Calculated properties

According to r²SCAN + SOC, trigonal RbY(SeO₄)₂ in P3̄ has an energy separation of the spin-split valence bands of 0.00 meV, an α (VB spin splitting) of 0.00 eV Å, a spin-orbit-induced spin splitting in the conduction band of 0.00 meV and a spin-splitting parameter α of the conduction band of 0.00 eV Å.

According to r²SCAN shifted to the HSE06 gap, monoclinic strontium magnesium fluoride in P2₁/c has a refractive index at 589 nm in a direction 30° from the a axis of 1.43, an index of refraction at 589 nm for light polarized 35° from the c-axis of 1.44 and a refractive index n_b at 589 nm of 1.45.